Simulation summary

When an In atom (bonded to 6 O; 3.75 Å from the defect) at an O vacancy (charge +2; the missing O was bonded to 2 In and 1 Ga; nearest metals Ga at 2.2 Å, In at 2.3 Å, In at 2.4 Å, Zn at 3.0 Å and In at 3.0 Å) in In-Ga-Zn oxide (amorphous, 4:1:1 metal atomic ratio) is calculated with LAK on r2SCAN geometries (remark: such values missed their lab check, which had only other elements; a learned potential made the glass; includes a lasting rearrangement of the glass; the sign means little, as η is near 1), the ¹¹⁵In C_Q is 182 MHz.